DFT results

Compound  Symmetry  System  Functional  Result
trigonal ordered PtSe1.5Te0.5  P-3m1, no. 164  (0001) biaxial strain, ε = +1%  LDA  DOS within ~0.4 eV of EF 0.323 states/eV per atom
rhombohedral AlBN2  R3m, no. 160  +0.5% [0001] uniaxial strain  PET-MAD-S 1.6+D3(BJ) (machine-learned potential)  strain energy per atom 0.436 meV per atom; uniaxial stress (+ tensile, − compressive) 3.454 GPa